Computed values

[DFT-HSE06] an O vacancy near the interface of amorphous SiO2 on amorphous InGaZnO4 (model 2), 3.2 Å into the amorphous InGaZnO4 from interface 1, at a site bonded to 2 Ga + 1 Zn (remark: one site in one model; a metastable level; the glass itself may hold the carrier; not converged with the cell's size; this method missed its lab check): (+1/0) charge transition level above the VBM of amorphous InGaZnO4 = 1.99 eV, thermodynamic transition level (+1/0), energy below the conduction band minimum of amorphous InGaZnO4 = 0.63 eV, (+1/0) charge transition level above the VBM of amorphous SiO2 = 3.45 eV, thermodynamic transition level (+1/0), energy below the conduction band minimum of amorphous SiO2 = 4.02 eV